Simulation summary

| compound | space group | case | theory | remark | result |
|---|---|---|---|---|---|
| ordered Hf0.5Zr0.5O2 | Pc | Sc atom occupying a Hf lattice site next to H at an interstitial site, an ordered alloy, in its lowest form at each charge | DD-r2SCAN | the supercell may bias an open shell's anisotropy; not checked against measurements | lowest of the three principal elastic dipole components, charge +1, Fermi level pinned to the VBM (positive = lattice dilation) -3.3 eV; elastic dipole P_mid (intermediate eigenvalue, positive for outward expansion of the crystal), charge +1, EF = VBM 5.0 eV; largest elastic dipole eigenvalue at charge +1, Fermi energy at the valence-band maximum (positive if the lattice expands) 7.3 eV |
| extra O atom at an interstitial site near the amorphous Al2O3/amorphous InGaZnO4 interface | - | 0.9 Å into the amorphous Al2O3 from interface 2, bonded to 2 O at charge +2, bonded to 3 Al at charge -2 | TASK | one site in one model; a metastable level in HSE06; the glass itself may hold the carrier; the same calculation in HSE06 missed its lab check | ε(-1/-2) − E_VBM, a-InGaZnO4 0.96 eV |
| pseudomorphic Si0.5Ge0.5 layer on the Si(001) substrate | - | Si atom (bonded to 2 Si at 2.38 Å and 1 Ge at 2.56 Å; 2.0 Å from the defect's centre; 0.7 Å into the Si from the interface) at a Si vacancy (charge -1; spin moment 1 μB; 0.7 Å into the Si0.5Ge0.5 from the interface) in a stack | HSE06 ΔSCF | atoms' shifts narrowly missed their lab check; one small model of the interface; the mean of any spin-split line; includes a move of the unpaired electrons, which photoemission may not show; the frozen core made Si's shifts 12% too large in test molecules; includes this model's interface dipole | ΔBE(Si 2p) vs. the interior average of defect-free Si0.5Ge0.5 -0.02 eV |
| dissociative step AlH → Al + H with all species adsorbed on Al/Ru-terminated RuAl(110) | - | - | harmonic transition-state theory on RPBE//rev-vdW-DF2 | - | log10 of the backward rate constant in site⁻¹ s⁻¹ at 300 °C and unit coverages 11.5 |
| amorphous In-Ga-Zn oxide (In:Ga:Zn = 2:1:3) | - | Zn atom (bonded to 4 O; 3.33 Å from the defect) at interstitial H (charge +1; as a hydroxyl; nearest metals In at 2.6 Å, Ga at 2.6 Å, In at 2.7 Å, In at 3.1 Å and In at 3.2 Å) | DFT (r2SCAN) | not checked against measurements; a learned potential made the glass; includes a lasting rearrangement of the glass; without the cell's charged background, about 0.2 eV higher per unit of positive charge; with the core hole its sign may differ | Zn 1s BE shift (initial state only) vs. mean Zn BE of the defect-free film 0.38 eV; defect-induced initial-state shift in the Zn 1s binding energy of the same atom 0.23 eV |
| SnF4 in its bulk form | I4/mmm | etch reaction SnF4(s) + 2 NH3(g) → SnF2(NH2)2(g) + 2 HF(g) | HSE06-D3(BJ)//r2SCAN+rVV10 | only r2SCAN+rVV10 has a lab check's verdict | net reaction energy per atom removed 2.35 eV |
| bixbyite In2O3 | Ia-3 | interstitial H next to interstitial O, net spin 1 μB at charge +2 and 0 μB at charge +1, in a metastable form at charge +1 | DFT (r2SCAN) | the pair isn't bound at some charges; from an extrapolated curve; such barriers missed their lab check, and real ones can be far lower | height of the crossing point above the initial-state minimum in the configuration coordinate diagram, electron capture at q = +2 0.07 eV; Marcus electron-capture barrier, q = +2 0.16 eV |
| Ru | P63/mmc | Ti-B pair (Ti on Ru's site and interstitial B), 96-site supercell, 3.57 Å apart, sharing 2 host neighbours, B beside 6 Ru | DFT (r2SCAN) | - | minimum B-Ru distance 2.01 Å |
| H-terminated Si(110) (one H per surface Si atom) | - | etch step I2(g) → I (on the site's neighbour I) + I (on the site's neighbour Si), with the surface's Si-Si (the named bond) parted (the first reaction of I2 near the Si-Si chain bond of (*Si)(*SiH)SiI2; once the site has reacted with 1 HI), 1.25 nm² cell | r2SCAN+rVV10 | this method missed its lab check on barriers; a barrierless path may exist; a lower path may exist; another bond may react more easily | activation energy from the adsorbed state 1.24 eV; saddle-point energy relative to the separated-reactant asymptote 0.62 eV; ΔE‡_rev 0.64 eV |
| ZrO2(-111) (monoclinic, fluorinated, 18.0 F/nm²) | - | recoil ejection of ZrF from the surface, kick along the outward normal to the group ZrF as a whole with ligands that it shared with its neighbours, which has 3 Zr-O, 3 Zr-F and 1 F-Zr bonds to the surface and whose Zr lies 2.30 Å below the highest atom, 1.33 nm² cell at 0 K, one trajectory after a recoil of 17.5 eV, the departing fragment being the kicked atoms with any ligands that hung on them, less any that have broken away | r2SCAN molecular dynamics | may be off, as the trajectory didn't conserve energy well | decelerating force on the departing fragment at 9.58 fs 5.26 eV/Å; decelerating force on the departing fragment at 20.17 fs 4.74 eV/Å; decelerating force on the departing fragment at 31.73 fs 4.26 eV/Å; decelerating force on the departing fragment at 43.32 fs 4.35 eV/Å; decelerating force on the departing fragment at 56.1 fs 4.58 eV/Å; decelerating force on the departing fragment at 73.77 fs 4.90 eV/Å |
| the reaction H2O* → OH* + H* on Ir(111) precovered with 1.9 (Cp) per nm² | - | 1.61 nm² cell | harmonic transition-state theory on r2SCAN+rVV10//rev-vdW-DF2 | the same calculation in rev-vdW-DF2 missed its lab check on clean surfaces' barriers; the layer has a lower arrangement that the search missed; counts from the reactant's rearranged layer; the top may be too high, as its layer is in a higher form than the reactant's | log10 of the backward rate constant in site⁻¹ s⁻¹ at 300 °C and unit coverages 5.4; log10 of the reactive uptake coefficient at 300 °C, excluding site blocking by the layer -4.4 |
| O vacancy near the interface of HfO2 on SiO2 on Si(110) | - | 2.0 Å into the amorphous SiO2 from interface 3, the second interface of SiO2 with HfO2, total charge +1, reaction: H in the O vacancy → the vacancy + H on a nearby anion | HISS | one path at one site in one model; the products have a lower arrangement; not checked against measurements | activation energy for the reverse reaction, Ea,r 0.47 eV; reaction energy 2.43 eV |
| a-SnO2 | - | reaction Sn-O + H2 → Sn-H + H-O of one molecule with one Sn-O bond, at one 2.05 Å bond picked for a low transition state, with the attacked Sn bonded to 5 O, and the leaving O to 3 Sn at angles of 102° and 131° to the bond | r2SCAN on r2SCAN+rVV10 geometries | the same calculation in r2SCAN+rVV10 missed its lab check on reaction energies; a learned potential made the glass; other bonds change too; the search is unsure in glasses with a metal; reducing the cations instead may be far more favourable; the attacked bond doesn't fully break | reaction energy relative to the gas-phase molecule and the pristine glass (negative = exothermic) -0.45 eV |
| a free-standing (-111) film of 6 cation layers cut from monoclinic (P21/c) HfO2 | - | bare, doped with 2 La for Hf and 1 O vacancy per 44 Å² cell, dopants in the outermost cation layer | r2SCAN+rVV10 | not checked against measurements | layer-resolved mean bond-vector change on doping, cation layer 1 from the dopant side 0.55 Å; layer-resolved mean bond-vector change on doping, cation layer 2 from the dopant side 0.09 Å; layer-resolved mean bond-vector change on doping, cation layer 3 from the dopant side 0.02 Å; layer-resolved mean bond-vector change on doping, cation layer 4 from the dopant side 0.01 Å; layer-resolved mean bond-vector change on doping, cation layer 5 from the dopant side 0.01 Å; layer-resolved mean bond-vector change on doping, cation layer 6 from the dopant side 0.00 Å |
| amorphous In-Ga-Zn oxide (In:Ga:Zn = 3:2:1) | - | O atom (bonded to 1 In and 2 Ga; 3.23 Å from the defect) at an O vacancy with one H 2.8 Å away (charge -1; as H on metal; the missing O was bonded to 4 In; the metals nearest to the vacant site are In at 1.7 Å, In at 2.0 Å, In at 2.2 Å, In at 2.4 Å and Ga at 3.4 Å) | HSE06 on r2SCAN geometries | such values missed their lab check; a learned potential made the glass; it may ionize in a larger cell; metals trap two of the electrons, and in HSE06 such forms are almost never as stable as charge +1 | ¹⁷O C_Q 4.20 MHz |
| a Si vacancy near the interface of SiO2 on the polar faces of 4H-SiC (model 3) | - | 0.6 Å into the 4H-SiC from interface 1, the Si face, (0001), of 4H-SiC against SiO2, at a site bonded to 3 C + 1 O, Fermi level at the VBM of 4H-SiC, against Si | HISS | one site in one model; the defect moves or rebonds away from this site; includes a wider rearrangement of the stack; not checked against measurements | defect formation energy in charge state 0 7.52 eV |